CsLiMnTe₂ (space group I-4m2, no. 119) ((001) plane strained biaxially by -1.6%) was studied in HSEsol (remark: not the ground state), where its calculated bandgap energy equals 1.97 eV.

Within PBEsol+DMFT, ScNi2Si2 (space group I4/mmm) is found to have a calculated bandgap energy of 0.00 eV.

Within HSE, CuBr₃ (space group R-3m, no. 166) is found to have a calculated bandgap energy of 0.89 eV.

ScInZr2O4 (space group Cmmm) was studied in GGA-PBEsol, where its calculated bandgap energy equals 0.00 eV.

Ag₂SiS₃ (space group Cc, no. 9) (P = 8 GPa) was studied in BEEF-vdW, where its calculated bandgap energy equals 1.65 eV.

CaCdSi (space group Cmcm, no. 63) was studied in HSE, where its calculated bandgap energy equals 0.00 eV.

Within HSE, HfTiGe₂O₈ (space group I-4, no. 82) is found to have a calculated bandgap energy of 4.32 eV.

GaBP2 (space group P-4m2) (at 4 GPa) was studied in LC-ωPBE, where its calculated bandgap energy equals 5.45 eV.

Within PBE0, KSeO₄ (space group P-1, no. 2) (remark: doubtful: the step to a band edge, which was taken from another method's bands, may not hold here) is found to have a calculated bandgap energy of 6.44 eV.

ZrTiTa₂Ge₂ (space group I4mm, no. 107) was studied in HSE, where its calculated bandgap energy equals 0.00 eV.

Within HSE, ordered K₁.₅Na₀.₅Te (space group P-4m2, no. 115) is found to have a calculated bandgap energy of 2.83 eV.

LuZn (space group Pm-3m, no. 221) (lattice parameters set to ScZn values) was studied in r²SCAN, where its calculated bandgap energy equals 0.00 eV.

Within HSE, PbCd₂S₂Se (space group Cmc2₁, no. 36) is found to have a calculated bandgap energy of 2.63 eV.

InGaSbP (space group Cm, no. 8) was studied in HSE, where its calculated bandgap energy equals 0.49 eV.

LiCuH (space group P4/mmm, no. 123) was studied in GGA-PBEsol, where its calculated bandgap energy equals 0.00 eV.

NbP₄ (space group C2/c, no. 15) (lattice parameters set to MoP₄ values) was studied in r²SCAN, where its calculated bandgap energy equals 0.00 eV.